Formula & Symmetry & Case & Method & Remark & Result \\
\hline
tetragonal Ca$_3$LaMg$_4$ & P4/mmm, no. 123 & (110)-oriented surface, film thickness 13.8 Å & DFT-PBEsol & - & work function φ 3.16 eV \\
triclinic Ag$_5$In$_4$ & P$\bar{1}$, no. 2 & - & PET-OMAD-S (machine-learned potential) & doubtful & atomic volume 19.2 Å³/atom \\
tetragonal Te$_4$Zr$_5$ & I4/m, no. 87 & manganese incorporated on the zirconium sublattice (12-fold site), sublattice concentration 1/15 & DFT-r2SCAN & - & average DOS within approximately ±0.4 eV of the Fermi level 0.610 states/eV per atom; electron spin polarization in an energy window around E$_F$ -6.06 %; net spin magnetic moment per cell 2.893 μ_B; largest on-site spin moment 3.993 μ_B \\
TaVW4 & P4/mmm & (110) surface, 4.4 Å film & DFT-HSE06 & - & average DOS within approximately ±0.2 eV of the Fermi level 0.922 states/eV per atom \\
monoclinic Na$_2$Pb$_2$S$_3$ & C2/m, no. 12 & - & BLYP & - & orientationally averaged effective hole mass (harmonic average) 0.457 m₀ \\
rhombohedral Ag$_3$AsO$_4$ & R3c, no. 161 & - & DFT-HSE06 & doubtful & onset energy of strong light absorption (abs. coeff. 10/μm) 4.347 eV; reflectance at 589 nm 10.56 %; real refractive index (589 nm) 1.962; extinction coefficient k at 589 nm 0.021; real refractive index (193 nm) 2.150; extinction coefficient k at 193 nm 0.531 \\
triclinic C$_2$N$_5$Ti$_4$V$_3$ & P$\bar{1}$, no. 2 & neutral vacancy on the vanadium sublattice (next to 2 C and 4 N), 28-atom simulation cell, with respect to the elemental phases & DFT-HSE06 & doubtful: it includes the strain energy of another functional's geometry & formation energy 2.55 eV \\
tetragonal AlNbPd$_{14}$ & P4/mmm, no. 123 & neutral vacancy on the palladium sublattice (site 4 of 5), 32-atom simulation cell, with respect to the elemental phases & DFT-PBEsol & - & formation energy 1.47 eV \\
Ta3Mo13 & Amm2 & Hf substituting for Ta (site 1 of 2), 1 in 6 & vdW-DF2 & - & average DOS within approximately ±0.4 eV of the Fermi level 0.562 states/eV per atom \\
BaSb$_2$Zn$_2$ & - & thin film exposing the (100) face, slab thickness of about 13 Å, indexed in the ordered cell, Zn atoms nearest the surface replaced with Cd & DFT-PBEsol & - & average DOS within approximately ±0.2 eV of the Fermi level 0.446 states/eV per atom \\
hexagonal In$_2$PdY$_6$ & P$\bar{6}$2m, no. 189 & neutral vacancy on the indium sublattice, 27-atom simulation cell, with respect to the elemental phases & DFT-HSE06 & doubtful: it includes the strain energy of another functional's geometry & formation energy 2.41 eV \\
monoclinic MoNbSe$_4$ & C2/m, no. 12 & - & PET-OMat-S (machine-learned potential) & doubtful: it includes the strain energy of another functional's geometry & formation enthalpy -0.75 eV/atom \\